Calculated properties

formula  system  method  result
gaseous SiH3(vinyl)  name: vinylsilane  ωB97X-D3(BJ)  zero-point energy 1.839 eV
gaseous AlMe(NMe2)⁻  singlet, anion of: (dimethylamido)(methyl)aluminium  ωB97X-D3(BJ)  zero-point energy 3.150 eV
gaseous AsOCl2⁺  singlet, cation of: dichlorooxoarsenic  ωB97X-D3(BJ)  zero-point energy 0.171 eV
gaseous Se2  name: diselenium  ωB97X-D3(BJ)  zero-point energy 0.027 eV; harmonic wavenumber 432 cm-1